Calculated properties

In5As2Sb3 (R-3m)
functional: PBEsol
bulk modulus: 61 GPa

ScTi₂Fe₃ (P4/mmm)
functional: MACE-MPA-0 (machine-learned potential)
bulk modulus: 150 GPa

TaMoSe₄ (Pm)
functional: rVV10
bulk modulus: 49 GPa

Fe₆CoPd₃Ni₂ (P4mm)
functional: PBEsol
bulk modulus: 200 GPa